formula  symmetry  system  method  remark  result
BeCd₂SeTe₂  #44  -  PET-OMAD-S+D3(BJ) (machine-learned potential)  -  average volume per atom 26.8 Å³/atom
Ba₂Ag₂S₂Se  #12  +3% (001) biaxial strain, out-of-plane dimension fixed  SevenNet-l3i5 (machine-learned potential)  without LO-TO splitting  highest optical phonon frequency at Γ 179 1/cm
SrGa₂O₄  #5  -  r2SCAN+D3(BJ)  -  electron effective mass 0.37 m0
BaLu₂O₄  #227  constrained to the BaY₂O₄ lattice  HSE06 hybrid DFT  -  calculated E_gap 4.31 eV
ZrAu₂Ga  #225  constrained to the ZrCu₂Ga lattice  MS-PBEl  doubtful  avg. Fermi velocity v_F 8.187 10⁵ m/s
ZnSnSe₃  #148  -  r2SCAN meta-GGA  -  calculated E_g^dir 0.903 eV
Sr₂HfSnO₆  #12  -  r2SCAN meta-GGA  -  calculated E_gap 4.94 eV
SrZn₃Si  #107  -  r2SCAN meta-GGA  -  E_form -0.34 eV atom⁻¹
TlIn₃H₄S₄  #1  -  SOGGA  -  directional harmonic mean hole mass ⟨1/m_h*⟩⁻¹ 1.481 m0
LaIrP  I41md  -  DFT-LDA  -  average volume per atom 19.8 Å³/atom
Nb₃VMo₄  #123  -  r2SCAN meta-GGA  -  density of electronic states g(E) within roughly 0.2 eV on either side of the Fermi level 0.611 states/eV per atom
monoclinic Nb6C5  C2/m  -  GGA-PBEsol  -  E_form -0.70 eV atom⁻¹